## a-InGaZnO₄ cooled at a rate of 3 × 10¹² K/s, In atom (bonded to 6 O at 2.08 to 2.27 Å), pristine, quenched model 7
r²SCAN with semicore states results
remark: such values missed their lab check, which had only other elements; a learned potential made the glass; the sign means little, as η is near 1
¹¹⁵In quadrupolar coupling constant C_Q: -188 MHz

## a-In₂O₃, In atom (bonded to 5 O; 3.24 Å from the defect) at interstitial H (charge +1; as a hydroxyl; nearest metals In at 2.7 Å, In at 2.8 Å, In at 3.1 Å, In at 3.2 Å and In at 3.2 Å)
LAK on r²SCAN geometries results
remark: such values missed their lab check, which had only other elements; a learned potential made the glass; includes a lasting rearrangement of the glass
¹¹⁵In quadrupolar coupling constant C_Q: -162 MHz

## In-Ga-Zn oxide (amorphous, 3:1:1 metal atomic ratio), In atom (bonded to 6 O at 2.05 to 2.47 Å), pristine, quenched model 1
DFT-r2SCAN results
remark: such values missed their lab check, which had only other elements; a learned potential made the glass
¹¹⁵In quadrupolar coupling constant C_Q: 290 MHz
EFG asymmetry parameter η: 0.83

## In-Ga-Zn oxide (amorphous, 10:1:1 metal atomic ratio), In atom (bonded to 4 O; to 5 O without the defect; 3.07 Å from the defect) at an O vacancy holding one H (charge +1; as H on metal; the missing O was bonded to 4 In; nearest metals In at 2.2 Å, In at 2.2 Å, In at 2.5 Å, In at 3.1 Å and Zn at 3.4 Å)
DFT-r2SCAN results
remark: such values missed their lab check, which had only other elements; a learned potential made the glass
¹¹⁵In quadrupolar coupling constant C_Q: -340 MHz
EFG asymmetry parameter η: 0.57

## In-Ga-Zn oxide (amorphous, 4:1:1 metal atomic ratio), In atom (bonded to 5 O; to 6 O without the defect; 2.19 Å from the defect) at an O vacancy (charge 0; the missing O was bonded to 4 In; nearest metals In at 1.6 Å, In at 2.0 Å, In at 2.2 Å, In at 2.6 Å and Ga at 3.7 Å)
HSE06 on r²SCAN geometries results
remark: such values missed their lab check, which had only other elements; a learned potential made the glass; it may ionize in a larger cell
¹¹⁵In quadrupolar coupling constant C_Q: 99 MHz

## amorphous In-Ga-Zn oxide (In:Ga:Zn = 1:2:1), In atom (bonded to 6 O; 3.80 Å from the defect) at an O vacancy (charge +2; the missing O was bonded to 1 In, 2 Ga and 1 Zn; nearest metals Ga at 2.4 Å, Zn at 2.5 Å, In at 2.5 Å, Ga at 2.8 Å and Ga at 3.6 Å)
LAK on r²SCAN geometries results
remark: such values missed their lab check, which had only other elements; a learned potential made the glass
¹¹⁵In quadrupolar coupling constant C_Q: -85 MHz

## In-Ga-Zn oxide (amorphous, 4:2:3 metal atomic ratio), In atom (bonded to 5 O at 2.08 to 2.17 Å), pristine, quenched model 4
HSE06 on r²SCAN geometries results
remark: such values missed their lab check, which had only other elements; a learned potential made the glass; the sign means little, as η is near 1
¹¹⁵In quadrupolar coupling constant C_Q: -245 MHz

## amorphous In-Ga-Zn oxide (In:Ga:Zn = 3:1:2), In atom (bonded to 6 O; 3.66 Å from the defect) at an O vacancy holding one H (charge +1; as H on metal; the missing O was bonded to 1 In, 1 Ga and 2 Zn; nearest metals Zn at 2.0 Å, Zn at 2.0 Å, In at 2.5 Å, Ga at 2.9 Å and Ga at 3.2 Å)
LAK on r²SCAN geometries results
remark: such values missed their lab check, which had only other elements; a learned potential made the glass
¹¹⁵In quadrupolar coupling constant C_Q: 279 MHz